At the rev-vdW-DF2 level, substitutional Sn at a site 2.1 Å below the Ru(0001) surface shows a Sn z-coordinate relative to the top atoms of the clean slab (positive towards vacuum) of -2.04 Å, an off-center displacement of Sn of 0.02 Å, a shortest Sn–Ru distance of 2.68 Å, a partial charge on Sn from Bader analysis of 0.68 e and a max. host atom displacement of 0.11 Å.